Task: estimate the r²SCAN result for MgMn₂Cl₆ [C2/m, no. 12] (remark: not the ground state; doubtful: it includes the strain energy of another functional's geometry).
Answer: E_form -1.81 eV/atom

Q: What does DFT-LDA give for ordered MgPbTe₀.₂₅S₀.₇₅Se [P1, no. 1] (remark: doubtful: it includes the strain energy of another functional's geometry)?
A: The E_form is -0.92 eV/atom.

Q: What does WC give for K₂SBr₆ [Fm3̄m, no. 225]?
A: The E_form is -0.95 eV/atom.

Task: estimate the HSE result for HfNb₃CN₂ [Imm2, no. 44] (remark: doubtful: it includes the strain energy of another functional's geometry).
Answer: E_form -1.07 eV/atom

Q: What does r²SCAN give for Sc₃Zr [Pmmn, no. 59]?
A: The E_form is 0.00 eV/atom.

Q: What does MACE-MPA-0 (machine-learned potential) give for SrCrNiP₂ [I4̄m2, no. 119]?
A: The E_form is -0.79 eV/atom.

Task: estimate the GGA-PBEsol result for HfTi₂Zn₃ [P4/mmm, no. 123].
Answer: E_form -0.21 eV/atom

Q: What does PBEsol+D3(BJ) give for Sr4Ga2SiGeN2 [Pm] (remark: doubtful: it includes the strain energy of another functional's geometry)?
A: The E_form is -0.71 eV/atom.

Task: estimate the r2SCAN+rVV10 result for MoCu4Ni3 [Pmm2].
Answer: E_form 0.17 eV/atom

Q: What does HSE give for K₂TlCl₃ [Immm, no. 71]?
A: The E_form is -1.75 eV/atom.

Q: What does PET-OMat-S (machine-learned potential) give for RuCo₂GeSi₂ [P4mm, no. 99]?
A: The E_form is -0.33 eV/atom.

Task: estimate the r2SCAN+D3(BJ) result for TiMo2S5Se [Cm].
Answer: E_form -1.09 eV/atom